Simulation summary

When a defect pair of Ti at the Hf position and a F interstitial defect (Ti_{Hf}–F_{i}) in baddeleyite-type HfO2 (charge -2, spin 1/2, about C1 symmetry, nucleus: Hf with 7 O at 2.06 to 2.24 Å, 3.37 Å from the atom with the most spin) is calculated with HSE, the net spin on the atom (in its Voronoi cell) is 0.003 electrons and the net d spin on the atom (in its PAW sphere) is 0.002 electrons.